[DFT (r2SCAN)] (314) AlCo4Mn3 surface (space group No. 139): γ_surf = 2.56 J/m²
[DFT (r2SCAN)] N3Y2Zr (space group No. 12): G-modulus = 147 GPa, Young's modulus = 354 GPa
[perturbation theory (r2SCAN)] CsNaTe (space group No. 129): electronic dielectric constant supplied to AMSET = 4.0
[Boltzmann equation in r2SCAN+rVV10, with S's mass set to 74.9] As4Ga4HgS (space group No. 82), temperature: 300, grain: 20, mass of: S, mass: 74.9: wave-like tunneling fraction of the lattice thermal conductivity at room temperature from the Boltzmann transport equation in r2SCAN with the mass of one element altered = 3.49 %, 4-phonon to total scattering rate ratio τ_4ph⁻¹/τ_tot⁻¹ for heat-carrying modes with one element's mass rescaled (phonon BTE, r2SCAN, 300 K) = 13.9 %, κ-weighted median phonon MFP at room temperature with mass substitution on one element (Boltzmann transport, r2SCAN meta-GGA) = 104.0 nm, κL along a at room temperature (BTE, r2SCAN, one element's mass modified) = 3.66 W/m·K, κL along b at room temperature (r2SCAN, phonon BTE, modified mass for one element) = 3.66 W/m·K, r²SCAN Boltzmann transport lattice thermal conductivity κ_lat along c at room temperature with an artificial mass for one element = 3.97 W/m·K
[r2SCAN's bands fitted to HSE06's (with spin-orbit coupling)] SbSe2 (space group Cmc21): electronic band gap used (HSE06 hybrid functional, spin-orbit effects included) = 0.70 eV
[DFT (r2SCAN)] ZnSbO3 (space group R3): K0 = 124 GPa
[DFT (r2SCAN)] Ca2CdZnS4 (space group I-42m), (101) surface (remark: perhaps lowered by a distortion): γ_surf = 0.54 J/m²
[r2SCAN+rVV10] (001) Ba8HRh2 surface (space group No. 12): γ_surf = 0.32 J/m²
[r2SCAN+rVV10] GdPdSi3 (space group P2/m), (11-2) surface: workfunction = 4.20 eV
[DFT (r2SCAN)] (010) BaO17Si5Y4 surface (space group No. 11): γ_surf = 1.18 J/m²
[Boltzmann transport at a constant relaxation time (r2SCAN's bands fitted to HSE06's, with spin-orbit coupling)] Pb2STe (space group No. 166), temperature: 600, bands: hse06, doping: 20: thermopower at 600 K for electron doping of 10²⁰ cm⁻³ within the constant scattering time approximation = -92 μV K⁻¹, electron conductivity effective mass m*c (n = 10²⁰ cm⁻³, T = 600 K) = 0.16 m_0, Fermi surface complexity factor at 600 K for an electron concentration of 10²⁰ cm⁻³ = 3.3, doping-optimized n-type power factor at 600 K for a 10 fs scattering time = 15.1 μW/(cm K²), (S²σ)_max for electron doping along the highest-PF axis (CRTA, τ = 10 fs, T = 600 K) = 15.1 μW/(cm K²), peak σS² along the most favorable axis relative to σS² along the least favorable axis at equal n-type doping (600 K) = 1.0
[DFT (r2SCAN)] In3Sr4 (space group No. 148): K0 = 27 GPa
[DFT (r2SCAN)] Cu2GaAlO4 (space group P-3m1), (10-10) surface: valence band maximum below the vacuum level = 4.92 eV
[phonons alone in r2SCAN, at 300 K] Zr3Ga3C (space group Fd-3m): conduction-electron mean free path at room temperature calculated with r2SCAN plus any correction for spin-orbit interaction = 2.2 nm, ρph(300 K) from r2SCAN with any SOC correction = 127.78 μΩ·cm
[DFT (r2SCAN)] Y12Co6Cu (space group Im-3): V/N = 23.7 Å^3/atom
[the Boltzmann equation for a metal (on r2SCAN's electron-phonon coupling, with PBEsol's spin-orbit correction)] Ga5Ta2 (space group No. 127): conduction-electron mean free path at room temperature calculated with r2SCAN plus any correction for spin-orbit interaction = 3.5 nm, ρph(300 K) from r2SCAN with any SOC correction = 77.71 μΩ·cm, line resistivity at 8 nm linewidth and 300 K (square cross-section, r2SCAN with any spin-orbit coupling correction) = 80.5 μΩ·cm, τ_Drude (300 K, r2SCAN, SOC-corrected where applicable) = 5.7 fs, ρ_max/ρ_min over crystal directions = 1.58, phonon contribution to the resistivity at room temperature along the best-conducting axis = 58.68 μΩ·cm
[DFT (r2SCAN)] InSn7Zr4 (space group No. 119): E_f = -0.43 eV/atom
[r2SCAN+rVV10] BaMgP2Sr (space group No. 36): κ_lat along the a axis at room temperature from the phonon Boltzmann equation in r2SCAN = 3.92 W/m·K, phonon thermal conductivity along b at room temperature from r²SCAN Boltzmann transport calculations = 1.67 W/m·K, lattice thermal conductivity κL in the c direction at room temperature from the phonon BTE with the r2SCAN functional = 2.91 W/m·K, thermal-conductivity-weighted median phonon mean free path at room temperature from r2SCAN BTE calculations = 34.7 nm, direction-averaged phonon thermal conductivity of the isotopically pure crystal at room temperature from the Boltzmann transport equation with r2SCAN = 2.86 W/m·K, 4ph scattering rate Γ_4ph normalised by the total rate for heat-carrying modes at room temperature (BTE with r2SCAN force constants) = 4.7 %
[DFT (r2SCAN)] Sc4SiTe3 (space group No. 13): ħω_p (r²SCAN) = 2.79 eV, r2SCAN square-wire resistivity ρ (w = 8 nm, T = 300 K) = 49.1 μΩ·cm, phonon-limited resistivity at 77 K from the Ziman formula (r2SCAN) = 5.28 μΩ·cm, Drude relaxation time at room temperature = 17.7 fs, r2SCAN phonon-limited TCR at room temperature = 0.369 % per K, maximum-to-minimum directional resistivity ratio from the r²SCAN functional = 2.33
[DFT (r2SCAN)] (201) GeSiV6 surface (space group No. 200): γ_surf = 2.43 J/m²
[r2SCAN with the gap of HSE06, with independent particles] Nd6RuO12 (space group R-3): optical constant k of the film at 248 nm = 0.14, index of refraction of the film at 248 nm = 2.16
[DFT (r2SCAN)] N6W5 (space group No. 193): magnetization M = 0.00 μ_B/atom
[Boltzmann equation in r2SCAN] PtGeSe (space group Pca21): coherence fraction κC/(κP + κC) at room temperature from r2SCAN BTE calculations = 0.45 %, r2SCAN Boltzmann-transport lattice thermal conductivity anisotropy (highest/lowest direction) at room temperature = 1.40, smallest principal value of the lattice thermal conductivity tensor at room temperature from the Boltzmann transport equation with r²SCAN = 12.29 W/m·K, mean fractional phonon linewidth ⟨Γ/ω⟩ at room temperature from r²SCAN = 0.3 %, mean phonon thermal conductivity at room temperature calculated with the r2SCAN functional = 15.02 W/m·K
[vdW-DF-cx] CsMgP (space group P4/nmm): V/N = 28.1 Å^3/atom